## CdF6Mg2 (#148)
r2SCAN+rVV10 results
shear modulus of elasticity: 23 GPa
E-modulus: 59 GPa

## CmW4C4 (#87)
r2SCAN results
shear modulus of elasticity: 103.1 GPa
E-modulus: 269 GPa